gaseous TaBr4 by ωB97M-V//ωB97X-D3(BJ) => spin multiplicity of the ground state 2
gaseous Mo(OSiH2OSiH2Cl)Cl4 by ωB97M-V//ωB97X-D3(BJ) => spin multiplicity of the ground state 2
gaseous Ru(cod)(CO)⁺, cation of: carbonyl(1,5-cyclooctadiene)ruthenium by ωB97M-V//ωB97X-D3(BJ) => ground-state spin multiplicity (2S + 1) 2
gaseous NiCp2⁻, rearranged, anion of: bis(cyclopentadienyl)nickel by ωB97M-V//ωB97X-D3(BJ) => ground-state spin multiplicity (2S + 1) 2
gaseous OsI2⁻, anion of: osmium diiodide by ωB97M-V//ωB97X-D3(BJ) => ground-state spin multiplicity (2S + 1) 4
gaseous MnO(OH)2⁻, anion of: dihydroxooxomanganese by ωB97M-V//ωB97X-D3(BJ) => ground-state spin multiplicity (2S + 1) 5
gaseous CCl⁻, anion of: chloromethylidyne radical by ωB97M-V//ωB97X-D3(BJ) => ground-state spin multiplicity (2S + 1) 3
gaseous Rh(EtCp)(C2H4)⁻, anion of: (ethylcyclopentadienyl)(ethylene)rhodium by ωB97M-V//ωB97X-D3(BJ) => ground-state spin multiplicity (2S + 1) 2